| Compound | Symmetry | System | Functional | Remark | Result |
|---|---|---|---|---|---|
| monoclinic CdHgZnSe3 | Cm, monoclinic | - | Stillinger-Weber (force field) | - | bulk modulus 57 GPa |
| orthorhombic V2B3 | Cmcm, orthorhombic | uniaxial strain ε = +3% along [100] | AM05 | - | DOS within ~0.2 eV of EF 0.416 states/eV per atom |
| rhombohedral Sc2CdO4 | R3m, rhombohedral | lattice parameters set to Sc2ZnO4 values | DFT-HSE06 | - | computed bandgap 3.99 eV |
| tetragonal Nb2Ga | I4/mmm, tetragonal | - | DFT (LDA) | - | DOS within ~0.2 eV of EF 0.964 states/eV per atom; average band velocity magnitude at EF 3.009 10⁵ m/s |
| rhombohedral Ti3Ru4Cu | R-3m, rhombohedral | lattice parameters set to Ti3Ru4Al values | DFT-r2SCAN | - | ⟨dNN⟩ 2.592 angstrom; average of the 8 shortest interatomic distances from the Cu site 2.657 angstrom |
| ZnIr2Ga | Fm-3m | - | N12 | - | minimum optical phonon frequency ω_min at the Γ point (imaginary modes negative) 136.8 cm⁻¹ |
| W2NbIr | Ama2 | - | r2SCAN+D3(BJ)-ATM | - | DOS within ~0.2 eV of EF 0.925 states/eV per atom |
| SrB2ZrS3O3 | P1 | - | DFT-HSE06 | doubtful | mh* (harmonic average over directions) 3.242 m0 |
| Sn2GeSi5 | Pmm2 | - | DFT-PBEsol | - | bulk modulus 73 GPa |
| rhombohedral Cd5ZnSSe5 | R3, rhombohedral | (0001) biaxial strain, ε = -0.5% | HSE12s | - | computed minimum direct band gap 1.859 eV; elastic strain energy 0.407 meV per atom; direction-averaged in-plane stress σip (positive for tension) -0.480 GPa |
| Y2SnMoO8 | I-4 | - | DFT-PBEsol | without LO-TO splitting | highest Γ-point phonon frequency 838 cm⁻¹ |
| Sr3Hf2TiPt6 | Cmmm | - | r2SCAN+rVV10 | doubtful: it includes the strain energy of another functional's geometry | formation energy -0.95 eV per atom |
| rhombohedral HfSn2Se6 | R-3, rhombohedral | at 2 GPa | HSE06+D3(BJ) | - | computed minimum direct band gap 1.042 eV |
| ZnHgTi2O6 | R3 | - | DFT (LDA) | - | average volume per atom 10.8 Å3/atom |
| monoclinic MgGa2Te2Se2 | C2, monoclinic | - | SevenNet-0 (machine-learned potential) | - | bulk modulus 27 GPa |
| tetragonal HgF | I4/mmm, tetragonal | at 8 GPa | LDA+SOC | without LO-TO splitting | highest Γ-point phonon frequency 347 cm⁻¹ |
| orthorhombic Au3Zn2Al | Cmmm, orthorhombic | at 7.5 GPa | DFT-r2SCAN | - | longest Au–neighbour distance in the first coordination sphere 3.190 angstrom; dilatation ΔV/V -4.741 % |
| orthorhombic Au5Ag | Cmmm, orthorhombic | +1% strain along [010], no Poisson relaxation | DFT-r2SCAN | without LO-TO splitting | highest Γ-point phonon frequency 143 cm⁻¹ |
| rhombohedral RbIrS2 | R-3m, rhombohedral | - | MACE-MPA-0+D3(BJ) (machine-learned potential) | - | average volume per atom 20.9 Å3/atom |
| hexagonal TiAg3 | P63/mmc, hexagonal | - | EAM (force field) | - | minimum optical phonon frequency ω_min at the Γ point (imaginary modes negative) 70.48 cm⁻¹ |
| calcite-type GaBO3 | R-3c, rhombohedral | - | PET-OMAD-S (machine-learned potential) | - | Voigt–Reuss–Hill shear modulus 104.5 GPa; modulus of elasticity (Hill average) 266.6 GPa; C11 429.6 GPa; C12 156.3 GPa; C13 95.40 GPa; C33 280.1 GPa |
| orthorhombic W3S8O | Cmmm, orthorhombic | at 4 GPa | DFT-r2SCAN | - | computed bandgap 0.00 eV |
| monoclinic Ca2HfZrAs4 | P2/m, monoclinic | lattice parameters set to Ca2HfZrP4 values | PET-OMat-S (machine-learned potential) | without LO-TO splitting | highest Γ-point phonon frequency 265 cm⁻¹ |
| triclinic Ag2Al2Se2TeS | P1, triclinic | at 4 GPa | CAM-B3LYP | - | computed minimum direct band gap 5.141 eV |